crystal; system; theory; remark; result
non-crystalline In–Ga–Zn oxide with [In]:[Ga]:[Zn] = 1:3:2; Ga atom (bonded to 4 O at 1.79 to 1.84 Å), pristine, quenched model 5; LAK on r2SCAN geometries; "such values missed their lab check; a learned potential made the glass"; ⁷¹Ga quadrupolar coupling constant C_Q 11.2 MHz
amorphous In-Ga-Zn oxide (In:Ga:Zn = 2:2:1); "O atom (bonded to 2 In, 1 Ga and 1 Zn; 3.24 Å from the defect) at interstitial H (charge +1; as a hydroxyl; nearest metals Ga at 2.3 Å, Zn at 2.5 Å, Zn at 2.9 Å, In at 3.0 Å and In at 3.1 Å)"; LAK on r2SCAN geometries; "such values missed their lab check; a learned potential made the glass"; electric quadrupole coupling constant C_Q of the O-17 nucleus 1.39 MHz
wurtzite ZnO with 25% Ca on the cation sublattice; (0001)-oriented film at -1% biaxial strain, single Zn36Ca12O48 special quasirandom structure; r2SCAN+rVV10; -; "average effective coordination number of Zn 4.0; mean bond distance of Zn to its bonded neighbours 1.973 Å; average effective coordination number of Ca 4.1; mean bond distance of Ca to its bonded neighbours 2.212 Å; average effective coordination number of O 3.7; mean bond distance of O to its bonded neighbours 2.006 Å"
gas-phase dissociative electron attachment e⁻ + InMe2(CH2Ph) → InMe(CH2Ph) + CH3⁻; -; ωB97M-V//ωB97X-D3(BJ); not checked against measurements; Eth (thermochemical, 0 K) 2.63 eV